With r²SCAN+rVV10, we obtain for a-B60H40 (mass density 1.435 g cm⁻³) (remark: a learned potential made the glass) a harmonic heat capacity (500 K) of 2.22 J/(g K) and a harmonic heat capacity (600 K) of 2.47 J/(g K).
Calculations on amorphous 12.2Sc2O3–22Al2O3–65.8SiO2 (mol%) with r²SCAN+rVV10 (remark: a learned potential made the glass) yield a harmonic heat capacity (100 K) of 0.254 J/(g K), a harmonic heat capacity (150 K) of 0.411 J/(g K), a harmonic heat capacity (200 K) of 0.543 J/(g K), a harmonic heat capacity (250 K) of 0.651 J/(g K), a harmonic heat capacity (300 K) of 0.738 J/(g K) and a harmonic heat capacity (400 K) of 0.866 J/(g K).
Calculations on a-Si0.93Zr0.07O0.58N0.947 with r²SCAN+rVV10 (remark: a learned potential made the glass) yield a harmonic heat capacity (500 K) of 0.890 J/(g K) and a harmonic heat capacity (600 K) of 0.953 J/(g K).
With r²SCAN+rVV10, we obtain for a-Sb22As20S32Se26 (remark: a learned potential made the glass) a harmonic heat capacity (500 K) of 0.336 J/(g K) and a harmonic heat capacity (600 K) of 0.338 J/(g K).
Calculations on a-Si81N19 (mass density 2.513 g cm⁻³) with r²SCAN+rVV10 (remark: a learned potential made the glass) yield a harmonic heat capacity (500 K) of 0.863 J/(g K) and a harmonic heat capacity (600 K) of 0.895 J/(g K).
With r²SCAN+rVV10, we obtain for a-La0.88Si0.12O1.174N0.258 (remark: a learned potential made the glass) a harmonic heat capacity (100 K) of 0.176 J/(g K), a harmonic heat capacity (150 K) of 0.243 J/(g K), a harmonic heat capacity (200 K) of 0.288 J/(g K), a harmonic heat capacity (250 K) of 0.318 J/(g K), a harmonic heat capacity (300 K) of 0.338 J/(g K) and a harmonic heat capacity (400 K) of 0.364 J/(g K).
Calculations on a-Sb38Ge25Te37 with r²SCAN+rVV10 (remark: a learned potential made the glass) yield a harmonic heat capacity (100 K) of 0.178 J/(g K), a harmonic heat capacity (150 K) of 0.200 J/(g K), a harmonic heat capacity (200 K) of 0.210 J/(g K), a harmonic heat capacity (250 K) of 0.214 J/(g K), a harmonic heat capacity (300 K) of 0.217 J/(g K) and a harmonic heat capacity (400 K) of 0.220 J/(g K).
Calculations on amorphous Ca80Al20 with r2SCAN meta-GGA (remark: a learned potential made the glass) yield a harmonic heat capacity (100 K) of 0.492 J/(g K), a harmonic heat capacity (150 K) of 0.575 J/(g K), a harmonic heat capacity (200 K) of 0.612 J/(g K), a harmonic heat capacity (250 K) of 0.630 J/(g K), a harmonic heat capacity (300 K) of 0.641 J/(g K) and a harmonic heat capacity (400 K) of 0.651 J/(g K).
Calculations on a-Al0.63Si0.37O0.674N0.674 with r²SCAN+rVV10 (remark: a learned potential made the glass) yield a harmonic heat capacity (500 K) of 0.989 J/(g K) and a harmonic heat capacity (600 K) of 1.05 J/(g K).
Calculations on Zr40Cu35Al15Ni10 amorphous alloy with r2SCAN meta-GGA (remark: a learned potential made the glass) yield a harmonic heat capacity (500 K) of 0.355 J/(g K) and a harmonic heat capacity (600 K) of 0.358 J/(g K).
Calculations on amorphous 39.7Ta2O5-29BaO-13La2O3-18.3GeO2 (mol%) with r²SCAN+rVV10 (remark: a learned potential made the glass) yield a harmonic heat capacity (500 K) of 0.360 J/(g K) and a harmonic heat capacity (600 K) of 0.372 J/(g K).
With r2SCAN meta-GGA, we obtain for Fe68Si18B14 amorphous alloy (remark: a learned potential made the glass) a harmonic heat capacity (100 K) of 0.236 J/(g K), a harmonic heat capacity (150 K) of 0.345 J/(g K), a harmonic heat capacity (200 K) of 0.412 J/(g K), a harmonic heat capacity (250 K) of 0.454 J/(g K), a harmonic heat capacity (300 K) of 0.481 J/(g K) and a harmonic heat capacity (400 K) of 0.512 J/(g K).